Computed values

| Crystal | Space group | Case | Method | Remark | Isotropic ⁷³Ge hyperfine constant [MHz] | ⁷³Ge dipolar hyperfine constant T (A∥ = a_iso + 2T) [MHz] |
|---|---|---|---|---|---|---|
| rutile GeO2 | P42/mnm | Ga on Ge's site next to Si on Ge's site, charge 0, spin 1/2, about Cs symmetry, nucleus: Ge with 6 O at 1.87 to 1.92 Å, 4.27 Å from the atom with the most spin, mean of 2 alike | PBEsol on HSE06 geometries | the isotropic part lacks core polarization | 1.89 | -0.02 |